DFT results

When L21 GaHfNi2 is calculated with r2SCAN (remark: metallic, and in good metals electrons carry most of the heat), the κe (Wiedemann–Franz, 300 K) is 12 W/m-K, the B/G is 4.55, the longitudinal sound velocity is 4.53 km s⁻¹, the S-wave velocity VS is 1.87 km s⁻¹, the mean sound speed is 2.11 km s⁻¹, the TD is 263 K and the minimum lattice thermal conductivity is 0.80 W/m-K.
When La3IrS2 (I4/mmm) is calculated with r²SCAN+rVV10, the ΔEf is -1.86 eV/atom.